## Mo(110) (clean surface), tricarbonyl(trimethylenemethane)ruthenium adsorbed on a full inhibitor layer of bis(dimethylamino)dimethylsilane (bound by SiMe2(NMe2)2 → SiC6H17N2* + ½ H2; 2.0 per nm²), less one molecule per cell,, 1.54 nm² cell, gas at 10 Pa
transition-state theory on rev-vdW-DF2//r2SCAN+rVV10 results
remark: not checked against measurements; the adsorbed molecule has taken so much charge that it has all but reacted; the inhibitors move aside, over an unknown barrier; with estimated vibrations
lg θeq for molecular adsorption at 250 °C, with no reactions considered: 0.0

## bare WC(0001), ending in W, H2 adsorbed, 0.88 nm² cell, gas at 10 Pa
transition-state theory on rev-vdW-DF2//r2SCAN+rVV10 results
remark: not checked against measurements
lg θeq for molecular adsorption at 250 °C, with no reactions considered: -5.8

## bare Ru(0001), triethylaluminium adsorbed on a full inhibitor layer of aniline (bound by aniline → C6H6N* + ½ H2; 1.9 per nm²), 1.57 nm² cell, gas at 10 Pa
transition-state theory on optB88-vdW//r2SCAN+rVV10 results
remark: not checked against measurements; with estimated vibrations
lg θeq for molecular adsorption at 250 °C, with no reactions considered: 0.0

## OH-terminated amorphous Al₂O₃ (7.2 OH nm⁻²), trimethylindium adsorbed, 1.11 nm² cell, gas at 10 Pa
transition-state theory on ωB97M-V//r2SCAN+rVV10 results
remark: not checked against measurements; includes a surface proton's move; one patch of a glass that a learned potential made; the slab has a lower form
lg θeq for molecular adsorption at 250 °C, with no reactions considered: -1.9

## hydroxylated monoclinic ZrO₂ (-111) surface with a bridging OH density of 4.5 nm⁻², MoO2Cl2 adsorbed on a full inhibitor layer of butanal (bound by butanal + H* → C4H9O*; 3.0 per nm²), less one molecule per cell,, 1.33 nm² cell, gas at 10 Pa
transition-state theory on rev-vdW-DF2//r2SCAN+rVV10 results
remark: not checked against measurements; with estimated vibrations
lg θeq for molecular adsorption at 400 °C, with no reactions considered: -1.0

## clean TiN(100) surface, tetrakis(dimethylamido)molybdenum adsorbed on a full inhibitor layer of aniline (bound by aniline → C6H6N* + ½ H2; 4.5 per nm²), 1.78 nm² cell, gas at 10 Pa
transition-state theory on optB88-vdW//r2SCAN+rVV10 results
remark: not checked against measurements; its electronic state is in doubt; with estimated vibrations
lg θeq for molecular adsorption at 250 °C, with no reactions considered: -7.2

## OH-terminated amorphous SiO₂ (4.1 OH nm⁻²), PCl3 adsorbed, 1.45 nm² cell, gas at 10 Pa
transition-state theory on rev-vdW-DF2//r2SCAN+rVV10 results
remark: not checked against measurements; one patch of a glass that a learned potential made; the slab has a lower form
lg θeq for molecular adsorption at 250 °C, with no reactions considered: -7.1

## OH-terminated amorphous Ta₂O₅ (4.7 OH nm⁻²), bis(ethylcyclopentadienyl)ruthenium adsorbed, 1.27 nm² cell, gas at 10 Pa
transition-state theory on optB88-vdW//r2SCAN+rVV10 results
remark: not checked against measurements; one patch of a glass that a learned potential made; the slab has a lower form
lg θeq for molecular adsorption at 250 °C, with no reactions considered: -0.2